Computed values

compound  space group  system  method  strain-induced change in total energy [meV per atom]  uniaxial stress (tension positive) [GPa]
Ge₂As₂Te₅  P-3m1  -0.75% uniaxial strain along [11-20]  r²SCAN+rVV10  0.392  -0.612